Crystal & Space group & System & Method & Remark & Result \\
\hline
m-HfO₂ & - & C_O-Zr_Hf complex, charge -1, spin 1/2, on the O site with 4 Hf at a mean 2.20 Å, about C1 symmetry, nucleus: Hf with 6 O at 2.08 to 2.24 Å and 1 C at 2.21 Å, 2.21 Å from the atom with the most spin & r2SCAN on HSE06 geometries & this charge is never the stable one; the isotropic part lacks core polarization & ¹⁷⁷Hf isotropic hyperfine parameter a_iso -25.2 MHz; axial part (A∥ − A_iso)/2 of the ¹⁷⁷Hf hyperfine tensor -0.89 MHz \\
non-crystalline In-Ga oxide of metal composition In:Ga = 1:2 & - & O atom (bonded to 3 In and 1 Ga at 1.99 to 2.16 Å), defect-free, quenched sample 6 & LAK on r2SCAN geometries & such values missed their lab check; a learned potential made the glass & ¹⁷O QCC (C_Q) 2.62 MHz \\
amorphous InGaZnO4 & - & Zn atom (neighbours O at 1.92, 2.00 and 2.01 Å; nearest metal Ga at 2.89 Å; 1.97 Å from the defect) at an O vacancy holding one H (charge 0; as H on metal; the missing O was bonded to 1 Ga and 2 Zn; nearest metals Zn at 1.8 Å, Ga at 1.9 Å, Zn at 2.0 Å, Zn at 2.7 Å and Zn at 3.3 Å) & LAK on r2SCAN geometries & a learned potential made the glass; it may ionize in a larger cell; this form is never the stable one in HSE06 & atomic s spin population ρs in the PAW sphere 0.013 electrons; p-projected spin density integrated over the atomic PAW sphere 0.025 electrons; spin-up minus spin-down d occupation in the atom's PAW sphere 0.014 electrons \\
reaction Ir(hfac)(CO)2(g) + 1/2 SiH(CH3)3(g) → Ir(s) + 1/2 Si(CH3)3(OC(CF3)(CHC(CF3)(O)))(g) + 1/2 Hhfac(g) + 2 CO(g) & - & Hhfac: hexafluoroacetylacetone (enol), hfac: hexafluoroacetylacetonate & CCSD(T) with measured sublimation enthalpies & - & enthalpy of reaction at 298 K 0.43 eV \\
elementary step Ta(NH)I₃* → TaNI₃* + H* on the N-terminated (10-11) surface of ε-phase TaN & - & - & harmonic transition-state theory on rev-vdW-DF2 & this method missed its lab check on barriers; further bonds break past the saddle & log10 of the reverse rate constant in s⁻¹ at 300 °C, per site at unit coverages -13.9 \\
α-AlF3(01-12) at its sixfold site & - & reaction Al* + NMe3(g) → Al(NMe3)* at a top Al atom (originally bonded to 6 F), 1.92 nm² cell & r2SCAN+rVV10 & not checked against measurements; a state may be metastable & ΔE of ligand uptake -1.72 eV \\
zinc-blende SiGe & F-43m & Cr on Si's site, an ordered alloy, charge -1, spin 3/2, about C3v symmetry, nucleus: Ge with 4 Si at 2.40 to 2.41 Å, 6.06 Å from the atom with the most spin, mean of 6 alike & HSE06 & may be spin-contaminated; the isotropic part lacks core polarization & a_iso(⁷³Ge) 1.76 MHz; ⁷³Ge axial hyperfine parameter b (defined by A∥ = a + 2b) 0.31 MHz \\
amorphous multicomponent oxide with In, Ga and Zn cations in a mole ratio of 3:1:2 & - & O atom (neighbours Zn at 1.98 Å (which has 4 O), Zn at 2.08 Å (4 O), In at 2.14 Å (3 O), In at 2.21 Å (6 O); 3.0 Å from the defect) at an O vacancy holding one H (charge 0; as H on metal; the missing O was bonded to 2 In and 1 Ga; nearest metals Ga at 1.8 Å, In at 2.4 Å, In at 2.5 Å, Ga at 3.1 Å and Zn at 3.2 Å) & HSE06 on r2SCAN geometries & a learned potential made the glass; it may ionize in a larger cell; this form is never the stable one in HSE06 & atomic s spin population ρs in the PAW sphere 0.005 electrons; p-projected spin density integrated over the atomic PAW sphere 0.045 electrons \\
CaMgSi₂O₆ (amorphous) & - & reaction Si-O + HF → Si-F + H-O of one molecule with one Si-O bond, at one 1.91 Å bond picked for a low product, with the attacked Si bonded to 5 O, and the leaving O to 2 Si and 1 Mg at angles of 93° and 138° to the bond, in the product & r2SCAN+rVV10 & a learned potential made the glass; other bonds change too; the molecule splits at another bond first & net Bader charge of the silicon atom under attack 3.26 e; AIM charge on the departing oxygen atom -1.54 e; Bader charge q of the F from the incoming molecule -0.88 e; net atomic charge of the transferred H from Bader analysis 0.65 e \\
FeSi-type RuSi & - & Liᵢ & HSE06 & - & shortest Li–Si separation, defect charge +1 2.03 Å; shortest Li–Si separation, defect charge 0 2.03 Å \\
the gas-phase addition Mo((CH3)3CN)2(N(CH3)2)2 + SiH4 → Mo((CH3)3CNH)((CH3)3CN)(N(CH3)2)2(SiH3) & - & - & transition-state theory with Eckart tunneling on ωB97M-V//ωB97X-D3(BJ) & not checked against measurements; may be far slower at low pressure & log10 of the high-pressure-limit rate constant (cm³ molecule⁻¹ s⁻¹) at 100 °C -38.9; log10 of the high-pressure-limit rate constant (cm³ molecule⁻¹ s⁻¹) at 200 °C -33.5; log10 of the high-pressure-limit rate constant (cm³ molecule⁻¹ s⁻¹) at 300 °C -30.0; log10 of the high-pressure-limit rate constant (cm³ molecule⁻¹ s⁻¹) at 400 °C -27.5 \\
layered hexagonal (held flat) GaN with Zn on 8.33% of the cation sites and Ti on 8.33% of the cation sites & - & clamped to the wurtzite phase's (0001) plane at 0% biaxial strain, one quasi-random Ga40Zn4Ti4N48 cell & r2SCAN+rVV10 & - & average QTAIM atomic charge of Ga 1.70 e; average QTAIM atomic charge of Zn 1.12 e; average QTAIM atomic charge of Ti 2.06 e; average QTAIM atomic charge of N -1.68 e \\